Simulation summary

- rock-salt scandium monoselenide: PBEsol smallest principal value of the phonon-limited resistivity tensor at 300 K 42.89 micro-ohm cm, ρ_max/ρ_min over crystal directions 1.00, ρ_ph(77 K) from Ziman's resistivity formula 8.44 micro-ohm cm, temperature coefficient of resistivity (TCR) due to electron-phonon scattering at 300 K 0.348 % per K, Drude transport lifetime τ_tr at T = 300 K 3.1 fs, DFT-PBEsol intraband plasma frequency 6.11 eV
- HfMoRh2Ge2 [P21/m]: r²SCAN root-mean-square Fermi speed ⟨v_F²⟩^(1/2) 2.45 10⁵ m/s
- ordered Sr0.5Ca0.5PbTe2 [P4/mmm]: r²SCAN computed VBM–CBM gap 1.4 eV
- BeLaN2 [C2/m]: r²SCAN ΔH_f -1.1 eV/atom
- InMgCa [Pnma]: r²SCAN net spin moment 0.0 μ_B/atom
- C15 Pt2Na [Fd-3m]: PBEsol resistivity ρ at 300 K 12 micro-ohm cm
- Be2BaP2 [I4/mmm]: r2SCAN+rVV10 computed smallest direct gap 0.53 eV
- AlLi2F5 [Immm]: PBEsol volume per atom 11 Å^3/atom
- WLi4O5 [Cc]: r2SCAN+U net spin moment 0.0 μ_B/atom
- BiBaLi [P-6m2]: r2SCAN+rVV10 density 5.89 g/cm3, energy relative to competing phases 56 meV/atom, cohesive energy per atom 3.11 eV/atom
- SnZrRb2Te4 [C2/c]: r2SCAN+rVV10 ΔH_f -1.0 eV/atom
- Ca4Bi2Te3Br2 [P-3m1]: r2SCAN+rVV10 ΔH_f -1.6 eV/atom